Simulation summary

At the r2SCAN+D3(BJ)-ATM+SOC level, CuIrZr (space group Cmcm, #63) (at a pressure of 15 GPa) shows a calculated band gap of 0.00 eV.
At the HSE06 level, AgCu (space group P6/mmm, #191) (at the lattice parameters of CuIn) shows a calculated band gap of 0.00 eV.
At the HSE06 level, ZnAuCaSr (space group Amm2, #38) shows a calculated band gap of 0.00 eV.
At the HSE06 level, La2MgN2 (space group Fmmm, #69) shows a calculated band gap of 0.00 eV.
At the r2SCAN+D3(BJ)-ATM level, Hg4SSe2Te (space group Pmm2, #25) shows a calculated band gap of 0.00 eV.
According to r2SCAN+SOC, Pt2SrBaGe6 (space group Amm2, #38) (-1.5% strain along [001], no Poisson relaxation) has a calculated band gap of 0.00 eV.
According to HSE06, karelianite (V2O3) ((10-10) biaxial strain, ε_∥ = -3%, ε_⊥ = 0) (remark: doubtful) has a calculated band gap of 0.87 eV. Measurements on unstrained V2O3 (phase not stated) find a band gap of 0.66 eV (low-temperature insulating phase).
At the HSE06 level, CdZn3Se3Te (space group P3m1) (-0.75% uniaxial strain along [11-20]) shows a calculated band gap of 0.67 eV.
According to HSE06, LuRbTe2 (space group P6_3/mmc, #194) has a calculated band gap of 2.13 eV.
At the r2SCAN+rVV10 level, Mn3Al (space group Fm-3m) (remark: not the ground state) shows a calculated band gap of 0.00 eV.
According to PBEsol, ZnMgO2 (space group P-6m2, #187) (at a pressure of 4 GPa) has a calculated band gap of 1.27 eV. As measured, Mg0.5Zn0.5O (alloy) has a band gap of 4.5 eV (film, metastable solid solution).
At the r2SCANh level, Zn3Cd3SeTe5 (space group P3m1, #156) (+3% strain along [0001], no Poisson relaxation) shows a calculated band gap of 1.14 eV.